PET-OMat-S (machine-learned potential) run on TiSiO4 (Cmmm) finished: mean atomic volume = 9.4 Å^3/atom